DFT results

compound, space group, functional, local spin moment on Gd [Bohr magnetons]
GdCd4O(BO3)3, Cm, optB88-vdW, 6.78